Calculated properties

boron arsenide (BAs) (F-43m), negative Frank partial dislocation, Burgers vector 1/3⟨111⟩, line along ⟨110⟩, fault plane (111), core structure: 5/7 ring, with every atom fourfold, dipole array with cores 14 Å apart | DFT-r2SCAN (remark: the same calculation in HSE06 missed its lab check; the cell has little or no gap, so it may not be converged) | highest filled level above the bulk valence band (over both cores, with a bulk gap of 1.4 eV): 0.25 eV | lowest empty level above the bulk valence band (over both cores, with a bulk gap of 1.4 eV): 0.32 eV
adsorbate-free W(110), C atom (in C4H9S; bonded to 2 H, C and S) of reacted BuSH (split into C4H9S (on W) and H (on W)), at a coverage of 0.88/nm² | r2SCAN ΔSCF on r2SCAN+rVV10 geometries (remark: its lab check passed, but had no case like this; other products may be lower) | core-level C 1s binding energy (from the Fermi level, calibrated to one measured line): 284.93 eV
dissociation of WClBr3⁻ into WBr3⁻ and Cl in the gas phase | ωB97M-V//ωB97X-D3(BJ) (remark: not checked against measurements) | dissociation energy at 0 K: 4.16 eV
rutile TiO2 with 1 Ti replaced by Ga and 1 by P in a supercell of 8 formula units, energetically most favorable arrangement found, stress-free monoclinic cell (Cm), referred to ideal rutile axes with a ≤ b | r2SCAN+rVV10 (remark: not checked against measurements; functionals give different space groups) | lattice constant a: 4.569 Å | lattice constant b: 4.569 Å | lattice constant c: 2.902 Å | volume per formula unit: 30.27 Å³ | largest deviation of a cell angle from 90°: 1.4 degrees
WC (P-6m2), free-standing 1.26 nm thick (10-10) film, 10 atomic layers, unlike faces with the top one C-terminated | DFT-r2SCAN (remark: magnetic here, unlike the bulk, perhaps spuriously; functionals differ widely on its moments; another spin state competes) | largest atomic magnetic moment: 0.20 μB | lowest atomic magnetic moment (negative if opposed to the largest): -0.04 μB | net sum of the atomic magnetic moments (per 10-atom cell): 0.21 μB
5-atom copper cluster supported on monolayer SnS2 in the 1T phase | r2SCAN+rVV10 (remark: this method missed its lab check; reactions weren't searched for, so a lower one may exist) | energy of a form that breaks surface bonds, relative to the lowest intact form: -3.02 eV
diamond-cubic germanium, diffusion of interstitial W, path: the lowest for long-range travel, charge 0 | DFT-HSE06 (remark: a change of spin could lower the barrier; a rival form or path lies close; the same calculation in r2SCAN missed its lab check) | migration volume (positive if pressure raises the barrier): 19.5 Å³ | slope of the migration barrier with tensile biaxial strain in the (001) plane (minimum over orientations): -118 meV/% | slope of the migration barrier with tensile biaxial strain in the (001) plane (maximum over orientations): -108 meV/% | slope of the migration barrier with tensile strain under uniaxial stress along [110] (minimum over orientations): -81 meV/% | slope of the migration barrier with tensile strain under uniaxial stress along [110] (maximum over orientations): -35 meV/%
amorphous Si2N2O with 1.7 NH2, 3.4 OH and 3.4 NH per nm², (dimethylamino)trimethylsilane adsorbed, 1.18 nm² cell | transition-state theory on rev-vdW-DF2//r2SCAN+rVV10 (remark: not checked against measurements; one patch of a glass that a learned potential made; the slab has a lower form) | Arrhenius activation energy of molecular desorption (250 °C): 0.62 eV | log10 of the rate constant of molecular desorption in s⁻¹ (150 °C): 10.7 | log10 of the rate constant of molecular desorption in s⁻¹ (250 °C): 12.1 | log10 of the rate constant of molecular desorption in s⁻¹ (350 °C): 13.1